First-principles data

alpha-quartz SiO2, Zr_Si-O_i associate, charge +2, spin 1, about C1 symmetry, nucleus: O with 2 Si at 1.62 Å, 2.85 Å from the atom with the most spin by DD-PBE0 on HSE06 geometries => isotropic ¹⁷O hyperfine coupling a -1.92 MHz, axial ¹⁷O hyperfine coupling b (A∥ = a + 2b) -0.90 MHz, quadrupole coupling eQVzz/h of ¹⁷O -5.44 MHz, net spin on the atom (in its Voronoi cell) 0.006 electrons